Simulation summary

| formula | space group | method | result |
|---|---|---|---|
| RhCuTl2Cl6 | I4/m | r2SCAN | cell volume per atom 23.0 Å^3/atom |
| InP film of thickness 1.4 µm and doping density 1.5 × 10^16 cm^-3 | - | band-to-band tunnelling in the simulated diode, from HSE06-matched PBE bands | log₁₀ tunnelling current density at breakdown -11.4 A/cm² |
| double perovskite Sr2AlTaO6 | Fm-3m | r2SCAN | enthalpy of formation -3.37 eV atom⁻¹ |
| full-Heusler AlMnNi2(210) | - | learned potential, on a structure that it relaxed and DFT didn't | MLIP adsorption energy E_ads of H at the MLIP-relaxed geometry -0.71 eV |
| Ga3IrTh | I4mm | r2SCAN | magnetic moment 0.00 μ_B/atom |
| CaAcNi4 | P6/mmm | r2SCAN | cell volume per atom 19.1 Å^3/atom |
| AuLuO4 | Cmmm | r2SCAN+rVV10 | magnetic moment 0.00 μ_B/atom |
| ZrLuF7 | P21212 | r2SCAN | cell volume per atom 14.3 Å^3/atom |
| MoB2P4 | P63mc | r2SCAN | bulk modulus 161 GPa |
| Ga3YBr6 | R3 | r2SCAN+rVV10 | ρ_calc 3.87 g/cc; E_hull (compound itself excluded from the hull) 113 meV atom⁻¹; crystal binding energy relative to isolated atoms 3.34 eV atom⁻¹ |
| CoBaN(110) | Cmcm | RPBE | RPBE adsorption energy of N 0.28 eV |
| Si: silicon with 3 P added and 4 Si removed, in charge state +1, structure 8b0b0e | - | PBEsol | net change in energy since the start 0.27 eV |